{"compound": "HZO", "space_group": "Pc, monoclinic", "system": "defect pair of gallium at the hafnium position and yttrium at the hafnium position, polar orthorhombic phase, Hf and Zr in alternate (001) planes, charge -1, spin 1/2, about C1 symmetry, nucleus: O with 1 Zr at 2.06 Å, 1 Hf at 2.10 Å and 1 Y at 2.15 Å, 2.92 Å from the atom with the most spin", "method": "r2SCAN on HSE06 geometries", "remark": "a lower, rearranged state exists", "¹⁷O nuclear quadrupole coupling e²Qq/h [MHz]": 1.48, "net spin within the atom's Voronoi cell [electrons]": 0.027}